{"compound": "AuCaAs", "space_group": "P63/mmc, #194", "system": "mobile electrons", "method": "r²SCAN with spin–orbit coupling", "remark": "The undoped crystal's own electrons and holes change the coefficient by 10 μV/K or more up to 10²⁰ per cm³ at 300 K, up to 10²⁰ at 600 K and up to 10²⁰ at 900 K, and the second set's often at heavier doping and lower temperature too. Those values, of which some even have their sign reversed, hang on the overlap, and on giving electrons and holes the same relaxation time. r2SCAN can close a real gap", "thermopower S with 1e+18 carriers/cm³ at 900 K [μV/K]": 6, "thermopower S with 1e+19 carriers/cm³ at 900 K [μV/K]": 3, "thermopower S with 1e+20 carriers/cm³ at 900 K [μV/K]": -21, "thermopower S with 1e+21 carriers/cm³ at 900 K [μV/K]": -80}
{"compound": "CaZr(BO3)2", "space_group": "R-3", "system": "electrons", "method": "r²SCAN with spin–orbit coupling", "thermopower S with 1e+18 carriers/cm³ at 900 K [μV/K]": -801, "thermopower S with 1e+19 carriers/cm³ at 900 K [μV/K]": -602, "thermopower S with 1e+20 carriers/cm³ at 900 K [μV/K]": -404, "thermopower S with 1e+21 carriers/cm³ at 900 K [μV/K]": -207}
{"compound": "TaY3O7", "space_group": "P-1, #2", "system": "mobile electrons", "method": "HSE06 with spin–orbit coupling", "thermopower S with 1e+18 carriers/cm³ at 900 K [μV/K]": -742, "thermopower S with 1e+19 carriers/cm³ at 900 K [μV/K]": -544, "thermopower S with 1e+20 carriers/cm³ at 900 K [μV/K]": -346, "thermopower S with 1e+21 carriers/cm³ at 900 K [μV/K]": -153}
{"compound": "GaBa2HP4O14", "space_group": "P-1, #2", "system": "positive charge carriers (holes)", "method": "HSE06 with spin–orbit coupling", "thermopower S with 1e+18 carriers/cm³ at 900 K [μV/K]": 804, "thermopower S with 1e+19 carriers/cm³ at 900 K [μV/K]": 605, "thermopower S with 1e+20 carriers/cm³ at 900 K [μV/K]": 407, "thermopower S with 1e+21 carriers/cm³ at 900 K [μV/K]": 208}
{"compound": "trisodium arsenide (Na3As)", "space_group": "P63/mmc, #194", "system": "mobile electrons", "method": "HSE06 with spin–orbit coupling", "thermopower S with 1e+18 carriers/cm³ at 900 K [μV/K]": -311, "thermopower S with 1e+19 carriers/cm³ at 900 K [μV/K]": -169}
{"compound": "C11H8Cl2N2OZn", "space_group": "C2/c", "system": "holes", "method": "r²SCAN with spin–orbit coupling", "thermopower S with 1e+18 carriers/cm³ at 900 K [μV/K]": 720, "thermopower S with 1e+19 carriers/cm³ at 900 K [μV/K]": 522, "thermopower S with 1e+20 carriers/cm³ at 900 K [μV/K]": 323, "thermopower S with 1e+21 carriers/cm³ at 900 K [μV/K]": 117}
{"compound": "Ag3RhP2O8", "space_group": "C2/m, #12", "system": "positive charge carriers (holes)", "method": "HSE06 with spin–orbit coupling", "thermopower S with 1e+18 carriers/cm³ at 900 K [μV/K]": 790, "thermopower S with 1e+19 carriers/cm³ at 900 K [μV/K]": 592, "thermopower S with 1e+20 carriers/cm³ at 900 K [μV/K]": 394, "thermopower S with 1e+21 carriers/cm³ at 900 K [μV/K]": 200}
{"compound": "calcium gallogermanate (Ca3Ga2Ge4O14)", "space_group": "C2, #5", "system": "positive charge carriers (holes)", "method": "r²SCAN with spin–orbit coupling", "remark": "The holes are so heavy that they may hop rather than move in bands, which the calculation assumes", "thermopower S with 1e+18 carriers/cm³ at 900 K [μV/K]": 808, "thermopower S with 1e+19 carriers/cm³ at 900 K [μV/K]": 610, "thermopower S with 1e+20 carriers/cm³ at 900 K [μV/K]": 412, "thermopower S with 1e+21 carriers/cm³ at 900 K [μV/K]": 212}